At the RPBE ΔSCF on r²SCAN+rVV10 geometries level, a Si atom (bonded to 3 H and N, and to 2 Cu of the surface) of intact adsorbed SiH3(NMe2) on Cu(111) (clean surface) (adsorbed at a surface density of 1.14 × 10¹⁴ per cm²) (remark: not checked against measurements) shows a core-level Si 2p3/2 binding-energy shift (relative to Si bonded to 3 H and N in gaseous SiH3(NMe2), after adding the adsorbate-free surface's work function) of -1.45 eV.

At the HSE06 ΔSCF on r²SCAN+rVV10 geometries level, a surface Si atom (bonded to 3 N, and to C of the adsorbate; 0.2 Å below the adsorbate-free surface's top heavy atom) beside intact adsorbed RuCp2 on pristine (0001) facet of β-phase Si3N4 (adsorbed at a surface density of 0.67 × 10¹⁴ per cm²) (remark: its lab check passed, but had no case like this; the surface is metastable, as it has a lower form; partly dissociated, with a bond stretched by over 18%) shows a core-level Si 2p3/2 binding-energy shift (relative to the substrate's own line) of -0.74 eV.

According to RPBE ΔSCF on r²SCAN+rVV10 geometries, a Si atom (bonded to 2 H and 2 N) of intact adsorbed SiH2(NEt2)2 on Ir(111) (clean surface) (adsorbed at a surface density of 0.63 × 10¹⁴ per cm²) (remark: not checked against measurements; at best metastable, as a reacted form is lower; a charge-transfer final state, so the main line may lie higher) has a core-level Si 2p3/2 binding-energy shift (relative to Si bonded to 2 H and 2 N in gaseous SiH2(NEt2)2, after adding the adsorbate-free surface's work function) of 0.12 eV.

According to r²SCAN ΔSCF on r²SCAN+rVV10 geometries, a Si atom (in C4H13N2Si; bonded to H and 2 N, and to O of the surface) of the adsorbed product of the step SiH(NMe2)3 → SiH(NMe2)2* + NMe2* on HfO2(-111) (monoclinic, clean surface) (adsorbed at a surface density of 0.76 × 10¹⁴ per cm²) (remark: not checked against measurements; the product may have lower forms) has a core-level Si 2p3/2 binding-energy shift (relative to Si bonded to H and 3 N in gaseous SiH(NMe2)3) of 1.37 eV, an initial-state part of the Si 2p3/2 shift (relative to Si bonded to H and 3 N in gaseous SiH(NMe2)3) of 2.44 eV and a final-state (screening) part of the Si 2p3/2 shift (relative to Si bonded to H and 3 N in gaseous SiH(NMe2)3) of -1.07 eV.

At the r²SCAN ΔSCF on r²SCAN+rVV10 geometries level, a Si atom (in C4H11NSi; bonded to H and N, and to O and Ru of the surface) of reacted SiH3(NEt2) (split into C4H11NSi (on O and Ru) and 2 × H (on Ru)) on (2×2)-O/Ru(0001) (0.25 ML, hcp hollow) (adsorbed at a surface density of 0.99 × 10¹⁴ per cm²) (remark: not checked against measurements; other products may be lower) shows a core-level Si 2p3/2 binding-energy shift (relative to Si bonded to 3 H and N in gaseous SiH3(NEt2), after adding the adsorbate-free surface's work function) of -1.17 eV, an initial-state part of the Si 2p3/2 shift (relative to Si bonded to 3 H and N in gaseous SiH3(NEt2), after adding the adsorbate-free surface's work function) of 1.60 eV and a final-state (screening) part of the Si 2p3/2 shift (relative to Si bonded to 3 H and N in gaseous SiH3(NEt2), after adding the adsorbate-free surface's work function) of -2.77 eV.

According to r²SCAN ΔSCF on r²SCAN+rVV10 geometries, a Si atom (in SiH2; bonded to 2 H, and to Cl and Si of the surface) of reacted SiH2 (turned into ClH2Si (with Cl from the slab, on Si)) on Si(100)-(2×1), with one Cl on each dimer atom (coverage 0.85 per nm²) (remark: not checked against measurements; other products may be lower) has a core-level Si 2p3/2 binding-energy shift (relative to Si bonded to 2 H in gaseous SiH2) of -2.12 eV, an initial-state part of the Si 2p3/2 shift (relative to Si bonded to 2 H in gaseous SiH2) of 0.86 eV and a final-state (screening) part of the Si 2p3/2 shift (relative to Si bonded to 2 H in gaseous SiH2) of -2.98 eV.

According to r²SCAN ΔSCF on r²SCAN+rVV10 geometries, a Si atom (in C6H18ClGaSbSi2; bonded to 3 C and Sb; one of 2 alike) of the adsorbed product of the step O-GaCl2* + Sb(SiMe3)3 → O-GaCl(Sb(SiMe3)2)* + SiMe3Cl (earlier: GaCl3 monomer binds at O-H and loses Cl as HCl) on α-cristobalite SiO2(101) with 4.9 Q³ silanols/nm² (adsorbed at a surface density of 0.61 × 10¹⁴ per cm²) (remark: not checked against measurements; the product may have lower forms; less sure, as electrons probably drifted into a level that the hole pulls down) has a core-level Si 2p3/2 binding-energy shift (relative to Si bonded to 3 C and Sb in gaseous Sb(SiMe3)3) of 0.14 eV and a final-state (screening) part of the Si 2p3/2 shift (relative to Si bonded to 3 C and Sb in gaseous Sb(SiMe3)3) of -0.49 eV.

According to r²SCAN ΔSCF on r²SCAN+rVV10 geometries, a Si atom (in ClH2Si; bonded to 2 H and Cl, and to Ge of the surface) of reacted SiH2Cl2 (split into ClH2Si (on Ge) and Cl (on Si)) on bare Si0.5Ge0.5(100) in the p(2×2) buckled-dimer reconstruction (adsorbed at a surface density of 0.82 × 10¹⁴ per cm²) (remark: not checked against measurements; one random arrangement of the alloy; other products may be lower) has a core-level Si 2p3/2 binding-energy shift (relative to Si bonded to 2 H and 2 Cl in gaseous SiH2Cl2) of -2.90 eV, an initial-state part of the Si 2p3/2 shift (relative to Si bonded to 2 H and 2 Cl in gaseous SiH2Cl2) of -0.54 eV and a final-state (screening) part of the Si 2p3/2 shift (relative to Si bonded to 2 H and 2 Cl in gaseous SiH2Cl2) of -2.36 eV.